DFT results

Compound	Theory	Remark	Energy of substitutional Pt relative to the lowest-energy Pt configuration there [eV]	Energy of the Pt_Ru–V_Ru pair relative to the most stable Pt state there [eV]
Pt transport along the (10$\bar{1}$1)/[1$\bar{2}$10] symmetric tilt grain boundary in hexagonal close-packed Ru	PBEsol	the same calculation in r2SCAN missed its lab check	0.00	1.86